Simulation summary

1. Zn7Sb2O12 (space group C2/c), neutral O vacancy: r²SCAN change in total cell magnetization due to one vacancy 0.00 μB
2. intermetallic MnPd2Cd (space group I4/mmm, no. 139), neutral Mn vacancy: r²SCAN change in total cell magnetization due to one vacancy 4.79 μB
3. CdAlSbTe (space group R3m), neutral Cd vacancy: r2SCAN+rVV10 change in total cell magnetization due to one vacancy 0.94 μB
4. double perovskite barium nickel tungstate, neutral W vacancy: r2SCAN+U change in total cell magnetization due to one vacancy 2 μB
5. silver copper indium telluride AgCu3In4Te8 (space group P1, no. 1), neutral Ag vacancy: r2SCAN+rVV10 change in total cell magnetization due to one vacancy 0.00 μB
6. Li3Mg5GeSb3 (space group R3m), neutral Mg vacancy: r²SCAN change in total cell magnetization due to one vacancy 0.00 μB
7. NdCuO2 (space group R-3m), neutral O vacancy: r²SCAN (remark: 4f moments left out) change in total cell magnetization due to one vacancy 0.00 μB
8. chalcopyrite AgAlS2 (space group I-42d), neutral Ag vacancy: r2SCAN+rVV10 change in total cell magnetization due to one vacancy 0.00 μB
9. Ca2InPN4 (space group Pmn2_1, no. 31), neutral N vacancy: r²SCAN change in total cell magnetization due to one vacancy 0.00 μB
10. CaCu5-type LaNi5 (space group P6/mmm), neutral Ni vacancy: r²SCAN change in total cell magnetization due to one vacancy -0.48 μB
11. ScInIrO6 (space group P321), neutral O vacancy: r²SCAN change in total cell magnetization due to one vacancy 0.20 μB
12. Cu3AsSe3S (space group Cm), neutral Cu vacancy: r²SCAN change in total cell magnetization due to one vacancy 0.00 μB
13. InSiS3 (space group R-3, no. 148), neutral S vacancy: r2SCAN+rVV10 change in total cell magnetization due to one vacancy 0.00 μB
14. InSbSe (space group P-3m1, no. 164), neutral In vacancy: r2SCAN+rVV10 change in total cell magnetization due to one vacancy 0.00 μB
15. Ag2TeS3 (space group Cc), neutral Ag vacancy: r2SCAN+rVV10 change in total cell magnetization due to one vacancy 0.00 μB
16. intermetallic Sr3AgSn3 (space group C2/m, no. 12), neutral Sn vacancy: r²SCAN change in total cell magnetization due to one vacancy 0.00 μB